With DFT-HSE06, we obtain for Ni2HgS3 (P-3m1, no. 164) a theoretical band gap of 0.0 eV.